First-principles data

transition-state theory on ωB97M-V//r²SCAN+rVV10 predicts that the reaction [C2H3O2]* + HfI4 → I* + [C2H3O2]HfI3 at a full inhibitor layer of acetic acid (bound by AcOH + NH2* → C2H3O2* + NH3; 4.3 per nm²), less one molecule per cell, on NH$_{2}$/NH-terminated amorphous Si$_{3}$N$_{4}$ (4.3 NH$_{2}$/nm², 4.3 NH/nm²) (10 Pa gas pressure, 1.16 nm² cell) (remark: not checked against measurements; its edge-sharing tetrahedra may be unusually reactive; one patch of a glass that a learned potential made; the slab has a lower form; with estimated vibrations) has a log10 of the forward rate constant from the adsorbed state (s⁻¹) at 250 °C of -13.6. ωB97M-V//ωB97X-D3(BJ) gives gaseous (CH3)2CSH (remark: not checked against measurements) an IP_ad of 6.38 eV. r²SCAN on r²SCAN+rVV10 geometries gives F dopant on the O site at the 180° (010) domain wall in orthorhombic Pca2_1 HfO$_{2}$ (Pbca-like wall, tetragonal mode reversed, polar layers in registry, charge state +1, defect at (0.25, 0.75, 0.25) in the nonpolar parent cell, 3-fold coordinated O site, one defect per 53 Å² of wall, wall motion with O passing through the cation plane) (remark: not checked against measurements; uncorrected for its images' field, which can attract the wall) a ΔE‡ of the domain-wall step through the defect, easier direction of 0.885 eV, a ΔE‡ of the domain-wall step through the defect, harder direction of 0.953 eV, a highest overall energy barrier for domain-wall motion past the defect in the easier direction of 0.982 eV and a ΔE$_{barrier}$ for the DW to pass the defect, overall, harder direction of 0.983 eV. r²SCAN+rVV10 gives a shorted capacitor of polar (Pca21) Hf0.5Zr0.5O2 (001) between Pt(111) electrodes (8 cation planes thick, ordered alloy, fcc Pt strained to fit the film, abrupt single-domain model, polarization counted from cubic fluorite, planes counted from the interface that the polarization points away from) (remark: not checked against measurements; the electrode is strained by up to 5.7%; an electrode reconstructed) an out-of-plane polar cation–anion displacement in cation layer 2 of 0.30 Å, an out-of-plane polar cation–anion displacement in cation layer 3 of 0.31 Å, an out-of-plane polar cation–anion displacement in cation layer 4 of 0.31 Å, an out-of-plane polar cation–anion displacement in cation layer 5 of 0.31 Å, an out-of-plane polar cation–anion displacement in cation layer 6 of 0.32 Å and an out-of-plane polar cation–anion displacement in cation layer 7 of 0.34 Å. r²SCAN+rVV10 gives In-doped wurtzite AlN with In on 16.7% of cation sites ((0001) film, ε$_{xx}$ = ε$_{yy}$ = +2%, single SQS cell (Al$_{40}$In$_{8}$N$_{48}$), single ferroelectric domain) (remark: not checked against measurements) an elastic stiffness constant C$_{11}$ of 332 GPa, an elastic stiffness constant C$_{12}$ of 109 GPa, an elastic stiffness constant C$_{13}$ of 103 GPa, an elastic stiffness constant C$_{33}$ of 310 GPa and an elastic stiffness constant C$_{44}$ of 110 GPa. r²SCAN+rVV10 predicts that a free-standing (100) film of 6 cation layers cut from α-PbO2-type (Pbcn) TiO2 (indexed on a 4.5 × 5.5 × 4.9 Å cell, bare) (remark: not checked against measurements) has a mean surface M–(μ_2-O) bond distance of 1.82 Å, an average q$_{Bader}$ of surface O bound to 2 cations of -1.04 e, a mean surface M–(μ_3-O) bond distance of 1.96 Å and an average q$_{Bader}$ of surface O bound to 3 cations of -1.19 e. harmonic transition-state theory on RPBE//rev-vdW-DF2 gives the reaction IrCp(CO)2* + O* → Ir(CO)2* + cyclo[CH(O)CHCHCHCH]* on Ir(111) (remark: the saddle is only one stage's, and another may be higher; DFT didn't follow the whole path) a lg(k$_{f}$/s⁻¹) at 200 °C, site-normalised, unit coverages of -0.6, a lg(k$_{f}$/s⁻¹) at 300 °C, site-normalised, unit coverages of 1.9, a lg(k$_{f}$/s⁻¹) at 400 °C, site-normalised, unit coverages of 3.7 and a log10 of the reverse rate coefficient in s⁻¹ per surface site at 300 °C, for unit coverages of the reacting species of 1.0. scalar-relativistic r²SCAN gives a free pair of neutral nitrogen and iron atoms (lowest electronic state found, unrestricted calculation) a number of unpaired electrons (n$_{α}$ − n$_{β}$) at r = 0.4 Å of 3, a number of unpaired electrons (n$_{α}$ − n$_{β}$) at r = 0.45 Å of 3, a number of unpaired electrons (n$_{α}$ − n$_{β}$) at r = 0.5 Å of 3, a number of unpaired electrons (n$_{α}$ − n$_{β}$) at r = 0.6 Å of 1, a number of unpaired electrons (n$_{α}$ − n$_{β}$) at r = 0.7 Å of 1 and a number of unpaired electrons (n$_{α}$ − n$_{β}$) at r = 0.8 Å of 1. DD-r²SCAN predicts that Os on Zr's site in monoclinic ZrO2 (P21/c) (in its lowest form at each charge) (remark: not checked against measurements) has a defect relaxation volume in charge state -1 at E$_{F}$ = E$_{VBM}$ of 1.5 Å³ and a relaxation volume for q = -1, E$_{F}$ at the CBM of 1.2 Å³. transition-state theory on rev-vdW-DF2//r²SCAN+rVV10 gives MoO2Br2 adsorbed on a full inhibitor layer of aniline (bound by aniline → C6H6N* + ½ H2; 2.6 per nm²) on clean Mo(110) (10 Pa gas pressure, 1.54 nm² cell) (remark: not checked against measurements; the adsorbed precursor has a lower state, perhaps behind a barrier; the inhibitors move aside, over an unknown barrier; with estimated vibrations) a lg θ$_{eq}$ for molecular adsorption at 400 °C, with no reactions considered of -8.2. ωB97M-V//ωB97X-D3(BJ) gives the gas-phase DEA channel ZnCl$_{2}$(NH$_{3}$) + e⁻ → ZnCl(NH$_{3}$)⁻ (as loosely bound fragments) + Cl (remark: not checked against measurements) a thermodynamic threshold energy at 0 K of 2.84 eV. transition-state theory on HSE06-D3(BJ)//r²SCAN+rVV10 gives the reaction O-H* + MoCl5 → O-MoCl4* + HCl at a full inhibitor layer of aniline (bound by aniline + OH* → C6H6N* + H2O; 4.5 per nm²) on amorphous Al$_{2}$O$_{3}$ with 7.2×10¹⁴ OH/cm² (10 Pa gas pressure, 1.11 nm² cell) (remark: not checked against measurements; from a constrained structure, not a true saddle; its electronic state is in doubt; one patch of a glass that a learned potential made; the slab has a lower form; with estimated vibrations) a log10 of the forward rate constant from the adsorbed state (s⁻¹) at 400 °C of -17.6. r²SCAN gives a Zn atom (bonded to 4 O; 3.98 Å from the defect) at an O vacancy holding one H (charge -1; as H on metal; the missing O was bonded to 1 In and 3 Zn; nearest metals Zn at 2.0 Å, Zn at 2.1 Å, Zn at 2.4 Å, In at 2.5 Å and Zn at 3.1 Å) in In-Zn-O in the amorphous phase (In:Zn at. ratio 1:3) (remark: not checked against measurements; a learned potential made the glass; it may ionize in a larger cell; metals trap two of the electrons, and in HSE06 such forms are almost never as stable as charge +1; includes a lasting rearrangement of the glass; without the cell's charged background, about 0.2 eV higher per unit of positive charge; with the core hole its sign may differ) an initial-state ΔBE(Zn 1s) vs. the Zn mean in the defect-free film of 0.08 eV and an initial-state Zn 1s core-level binding energy shift relative to the same atom in the defect-free structure of 0.26 eV. ωB97X-D3(BJ) gives gaseous SiF2(SH)⁺ (singlet, cation of: difluoro(sulfanyl)silicon) a Si Hirshfeld charge of 0.85 e, a Hirshfeld charge q(F) per atom of -0.08 e and a Hirshfeld charge of the sulfanyl group of 0.32 e. a collision-limit estimate on ωB97M-V//PBE0-D3(BJ) with Lindemann falloff gives the gas-phase reaction AlBrCl2 → AlCl2 + Br (remark: not checked against measurements) a common logarithm of an upper bound to k in s⁻¹ at 300 °C, N$_{2}$ bath gas at 100 Pa of -23.6. B2GP-PLYP-D3(BJ)//ωB97X-D3(BJ) gives the gas-phase ion-pair formation e⁻ + AsH(NMe2) → AsH⁻ + NMe2⁺ + e⁻ (remark: not checked against measurements; a ground state's spin is unsure; the ion is taken intact, though it has a lower isomer) a thermodynamic threshold energy at 0 K of 10.22 eV.